1. amorphous gallium zinc oxide with an atomic Ga:Zn ratio of 1:2, Ga atom (bonded to 4 O; 3.40 Å from the defect) at an O vacancy holding one H (charge -1; as H on metal; the missing O was bonded to 2 Ga and 1 Zn; nearest metals Zn at 1.8 Å, Ga at 1.9 Å, Ga at 2.1 Å, Zn at 2.7 Å and Ga at 3.4 Å): HSE06 on r²SCAN geometries (remark: such values missed their lab check; a learned potential made the glass; metals trap two of the electrons, and in HSE06 such forms are almost never as stable as charge +1) ⁷¹Ga quadrupolar coupling constant C_Q -12.5 MHz
2. Pt [Fm-3m, no. 225], step running along the [011] direction on the (100) facet, no reconstruction, monolayer-high: RPBE on rescaled PBEsol geometries (remark: not checked against measurements; not converged with the slab's thickness or the k-mesh; the unreconstructed terrace may be unstable against steps; fitted to a few narrow terraces) inverse-square step repulsion constant A (A/w² contribution to the step energy per length at separation w) 625 meV Å
3. a single Mn adatom on Ir(100): transition-state theory on r²SCAN+rVV10 (remark: this method missed its lab check on barriers) rate constant k_hop(25 °C) per path, easiest direction 0.52 s⁻¹, rate constant k_hop(100 °C) per path, easiest direction 200 s⁻¹, rate constant k_hop(250 °C) per path, easiest direction 170000 s⁻¹, rate constant k_hop(400 °C) per path, easiest direction 7.4e+06 s⁻¹
4. amorphous indium zinc oxide with an atomic In:Zn ratio of 1:1, O atom (bonded to 2 In and 1 Zn; 3.93 Å from the defect) at an O vacancy with one H 2.3 Å away (charge -1; as H on metal; the missing O was bonded to 1 In and 3 Zn; the metals nearest to the vacant site are In at 1.5 Å, Zn at 1.7 Å, Zn at 1.9 Å, Zn at 2.4 Å and Zn at 3.4 Å): LAK on r²SCAN geometries (remark: such values missed their lab check; a learned potential made the glass; it may ionize in a larger cell; metals trap two of the electrons, and in HSE06 such forms are almost never as stable as charge +1) ¹⁷O C_Q -3.59 MHz